RPBE//rev-vdW-DF2 run on reaction Rh(hfac)(CO)2* → Rh(CO)2* + hfac* on Rh(211) precovered with 11.2 B per nm², 1.78 nm² cell, hfac: hexafluoroacetylacetonate (remark: the surface itself rearranges; DFT didn't follow the whole path) finished: activation barrier relative to the adsorbed reactant = 0.55 eV, apparent activation barrier, referenced to the gas-phase reactant = 0.01 eV
optB88-vdW//rev-vdW-DF2 run on reaction SiH3N(CH3)2* → N(CH3)2* + SiH3* on Si-terminated tetragonal MoSi2(112) precovered with 4.0 N(CH3)2 per nm², surface cell area 1.24 nm² (remark: the same calculation in rev-vdW-DF2 missed its lab check on clean surfaces' barriers; the surface itself rearranges; DFT didn't follow the whole path) finished: activation barrier relative to the adsorbed reactant = 1.86 eV, apparent activation barrier, referenced to the gas-phase reactant = 1.34 eV
rev-vdW-DF2 run on Al(C2H5)2Cl(ads) → Al(C2H5)Cl(ads) + C2H5(ads) on Ni2Al3(10-11) with Al termination (remark: this method missed its lab check) finished: activation barrier relative to the adsorbed reactant = 0.19 eV, apparent activation barrier, referenced to the gas-phase reactant = -1.65 eV
rev-vdW-DF2 run on reaction Ni(tmeda)Cl2* → NiCl2* + tmeda* on Al/Ni-terminated NiAl(110) precovered with 3.0 CH3CH(CH2)CH3 per nm², 1.64 nm² cell, tmeda: tetramethylethylenediamine (remark: this method missed its lab check on clean surfaces' barriers; the path may rise further; only an estimate, as no saddle converged) finished: activation barrier relative to the adsorbed reactant = 0.63 eV
optB88-vdW//rev-vdW-DF2 run on reaction Ru(C2H5)Cp(CO)2* → Ru(CH3CH)Cp(CO)2* + H* on Ru(10-15) precovered with 8.9 O per nm², surface cell area 1.69 nm² (remark: the same calculation in rev-vdW-DF2 missed its lab check on clean surfaces' barriers; the layer rearranges into a higher form than its reference, and a lower one may exist; the layer has a lower arrangement that the search missed; the search may have missed a lower arrangement of the layer) finished: activation barrier relative to the adsorbed reactant = 0.91 eV
r2SCAN+rVV10//rev-vdW-DF2 run on decomposition of surface-bound Si2Cl6 to surface-bound SiCl2SiCl3 and Cl on Si-terminated PtSi(011) (b < a < c) bearing an Si precoverage of 15.8 per nm², surface cell area 1.58 nm² (remark: the same calculation in rev-vdW-DF2 missed its lab check on clean surfaces' barriers; the search may have missed a lower arrangement of the layer; DFT didn't follow the whole path) finished: activation barrier relative to the adsorbed reactant = 0.56 eV, apparent activation barrier, referenced to the gas-phase reactant = -0.05 eV
r2SCAN+rVV10//rev-vdW-DF2 run on breakdown of the cyclopentadienyl complex Al(N(CH3)2)2(Cp) into Al(N(CH3)2)(Cp) and N(CH3)2 (all adsorbed) on the aluminum/ruthenium-terminated (110) face of RuAl (remark: the same calculation in rev-vdW-DF2 missed its lab check; an adsorbate's ring lies on the surface, and has nearly left its metal; the slab's lower magnetic state isn't used) finished: activation barrier relative to the adsorbed reactant = 1.33 eV
rev-vdW-DF2 run on the reaction HCO* → CH* + O* on Si/Ti-terminated Ti5Si3(0001) (remark: this method missed its lab check; the program warned about an electronic state) finished: activation barrier relative to the adsorbed reactant = 0.41 eV
r2SCAN+rVV10//rev-vdW-DF2 run on Al(CH3)3* → Al(CH3)2* + CH3* on Mo(321) with 7.2 CH3/nm² preadsorbed, surface cell area 1.11 nm² (remark: the same calculation in rev-vdW-DF2 missed its lab check on clean surfaces' barriers; it may split as it lands; the saddle has no imaginary mode on a rigid slab; the layer rearranges into a higher form than its reference, and a lower one may exist; the search may have missed a lower arrangement of the layer) finished: activation barrier relative to the adsorbed reactant = 0.71 eV
rev-vdW-DF2 run on reaction HfHCp(NH)* → HfCp(NH)* + H* on Hf/N-terminated HfN(100) (remark: this method missed its lab check) finished: activation barrier relative to the adsorbed reactant = 1.19 eV
RPBE//rev-vdW-DF2 run on reaction Ir(MeCp)(cod)* → Ir(MeCp)* + cod* on Ir(111) precovered with 5.0 O per nm², 1.61 nm² cell, cod: 1,5-cyclooctadiene (remark: the barrier may be too high, as the path starts above the reactants' lowest state; DFT didn't follow the whole path; the reactant is unbound in this method, so this means little) finished: activation barrier relative to the adsorbed reactant = 3.03 eV
r2SCAN+rVV10//rev-vdW-DF2 run on silicon loss from adsorbed SiCH3 (SiCH3* → CH3* + Si*) on the Co/Si-terminated CoSi2(110) slab (remark: the same calculation in rev-vdW-DF2 missed its lab check) finished: activation barrier relative to the adsorbed reactant = 1.89 eV
optB88-vdW//rev-vdW-DF2 run on the reaction Pt(CH2CHCH2)(CH2CHCH)* → Pt(CH2CHCH2)* + CH2CHCH* on Pt(111) (remark: the same calculation in rev-vdW-DF2 missed its lab check) finished: activation barrier relative to the adsorbed reactant = 0.34 eV
optB88-vdW//rev-vdW-DF2 run on dissociation SiCl4* → SiCl3* + Cl* on the mixed Ni/Si-terminated NiSi(111) surface precovered with 1.9 dmap per nm², 1.54 nm² cell, dmap: 1-dimethylamino-2-propoxide (remark: the same calculation in rev-vdW-DF2 missed its lab check on clean surfaces' barriers; the layer has a lower arrangement that the search missed; DFT didn't follow the whole path) finished: activation barrier relative to the adsorbed reactant = 0.38 eV, apparent activation barrier, referenced to the gas-phase reactant = -0.26 eV
RPBE//rev-vdW-DF2 run on cleavage of SiHCl3* into SiCl3* + H* on a Mo3Si(110) slab terminated by Si and pre-covered by 3.0 CO per nm², surface cell area 1.35 nm² (remark: the reactant is unbound in this method, so this means little) finished: activation barrier relative to the adsorbed reactant = 0.28 eV
rev-vdW-DF2 run on CHNH2* → CHNH* + H*, Al/Cu-terminated θ-CuAl2(101) (remark: this method missed its lab check) finished: activation barrier relative to the adsorbed reactant = 1.02 eV
optB88-vdW//rev-vdW-DF2 run on the reaction Mo(NH)(PF3)4* → Mo(PF3)4* + NH* on Mo/N-terminated β-Mo2N(001) (remark: the same calculation in rev-vdW-DF2 missed its lab check; a bond is so stretched that an adsorbate may be little more than its pieces; further bonds break past the saddle) finished: activation barrier relative to the adsorbed reactant = 0.46 eV
RPBE//rev-vdW-DF2 run on dissociation of C2H5* into C2H4* and H* on the Si-terminated HfSi(210) surface (lattice parameters b < c < a) finished: activation barrier relative to the adsorbed reactant = 0.54 eV
r2SCAN+rVV10//rev-vdW-DF2 run on reaction Al(iPr-amd)(CH3)* → Al(iPr-amd)* + CH3* on Co(0001), iPr-amd: N,N'-diisopropylacetamidinate (remark: the same calculation in rev-vdW-DF2 missed its lab check; its magnetic state may differ from rev-vdW-DF2's) finished: activation barrier relative to the adsorbed reactant = 1.53 eV
optB88-vdW//rev-vdW-DF2 run on cleavage of CH3NH2* into CH2NH2* + H* on a D0₂₃ ZrAl3(110) slab terminated by Al (remark: the same calculation in rev-vdW-DF2 missed its lab check) finished: activation barrier relative to the adsorbed reactant = 1.60 eV, apparent activation barrier, referenced to the gas-phase reactant = 0.44 eV
RPBE//rev-vdW-DF2 run on Si3H8* → SiH3SiH2SiH2* + H* on the Ni-terminated δ-Ni2Si(100) surface (b < a < c setting) with 5.7 Cl/nm² preadsorbed, surface cell area 1.05 nm² (remark: an adsorbed state may be short-lived; it may split as it lands) finished: activation barrier relative to the adsorbed reactant = 0.86 eV